Simulation summary

| Formula | System | Method | Remark | Si-N bond distance [Å] | Si-Cl bond distance [Å] | Bonded Si–Si distance [Å] | Si(adsorbate)-N(surface) bond distance [Å] | Height z (z = 0 at the top heavy atom of the adsorbate-free surface) [Å] |
|---|---|---|---|---|---|---|---|---|
| β-Si3N4 (0001) facet functionalized with NH2 at 6.0/nm² and NH at 6.0/nm² | Si atom (in Cl4H3N2Si2; bonded to N, Cl and Si, and to N of the surface) of the adsorbed product of the step N-Si(SiCl3)Cl2* + N2H4 → N-Si(SiCl3)Cl(NHNH2)* + HCl (earlier: Si2Cl6 binds at N-H and loses Cl as HCl; SiCl3 = trichlorosilyl), at a coverage of 0.67/nm² | r²SCAN+rVV10 | the product may have lower forms | 1.71 | 2.08 | 2.35 | 1.67 | 1.6 |